DFT results

We ran LAK on r²SCAN geometries on an O atom (bonded to 2 In and 1 Zn; 2.94 Å from the defect) at an O vacancy (charge 0; the missing O was bonded to 1 In, 1 Ga and 2 Zn; nearest metals In at 1.7 Å, Ga at 1.7 Å, Zn at 2.4 Å, Zn at 2.8 Å and In at 3.6 Å) in non-crystalline InGaZnO4 (remark: such values missed their lab check; a learned potential made the glass) and found that its C_Q(¹⁷O) is 3.71 MHz.